Simulation summary

We ran r2SCAN on r2SCAN+rVV10 geometries on the adsorbed product of the step WCl5 → WCl4* + Cl* on Cu(100) (clean surface) (adsorbed at a surface density of 0.99 × 10¹⁴ per cm²) (remark: may be in another magnetic state; the product may have lower forms) and found that its adsorbate-modified work function is 4.82 eV.
When intact adsorbed Hf(NEtMe)4 on Ru(0001), with a quarter layer of O in hcp hollows (2×2) (coverage 0.57 per nm²) is calculated with r2SCAN on r2SCAN+rVV10 geometries, the adsorbate-modified work function is 3.69 eV.